Formula  System  Functional  Remark  Result
clean TiN(100)  reaction iPrOH → C3H7O* + H* (by C-H scission, on the surface's metal atoms; iPrOH = isopropanol), 1.16 nm² slab cell, gas phase at 10 Pa  transition-state theory on optB88-vdW//r2SCAN+rVV10  r2SCAN+rVV10 missed its lab check on sticking probabilities; with estimated vibrations  log10 of the back-reaction rate constant in s⁻¹ at 250 °C 2.5; base-10 logarithm of the reactive sticking coefficient, 250 °C -12.3
bare W(110)  reaction Ta(NMe2)5 → Ta(NMe2)4* + NMe2* (Ta(NMe2)5 = pentakis(dimethylamido)tantalum) at a full inhibitor layer of (dimethylamino)trimethylsilane (bound by SiMe3(NMe2) → SiC5H14N* + ½ H2; 2.0 per nm²), less one molecule per cell,, 1.48 nm² cell, gas at 10 Pa  transition-state theory on r2SCAN+rVV10  not checked against measurements; a product has no bond to the surface, and might desorb; the top may be a constrained point on the way into the layer; with estimated vibrations  log10 of the back-reaction rate constant in s⁻¹ at 250 °C 4.6
amorphous HfO2 with 6.7 OH per nm²  reaction O-H* + HfCp(NMe2)3 → O-Hf(C5H5)(NMe2)2* + HNMe2 (HfCp(NMe2)3 = (cyclopentadienyl)tris(dimethylamido)hafnium), 1.19 nm² cell, gas at 10 Pa  transition-state theory on optB88-vdW//r2SCAN+rVV10  r2SCAN+rVV10 missed its lab check on sticking probabilities; a lower path may exist; one patch of a glass that a learned potential made  log10 of the back-reaction rate constant in s⁻¹ at 250 °C 8.5; base-10 logarithm of the reactive sticking coefficient, 250 °C 0.0
bare Ru(0001)  reaction Hf(NMe2)4 → C8H23HfN4* + H* (by C-H scission; Hf(NMe2)4 = tetrakis(dimethylamido)hafnium) at a full inhibitor layer of acetic acid (bound by AcOH → C2H3O2* + ½ H2; 7.6 per nm²), less one molecule per cell,, 1.57 nm² cell, gas at 10 Pa  transition-state theory on optB88-vdW//r2SCAN+rVV10  not checked against measurements; a product has no bond to the surface, and might desorb; an unconfirmed saddle; with estimated vibrations  log10 of the back-reaction rate constant in s⁻¹ at 250 °C 10.7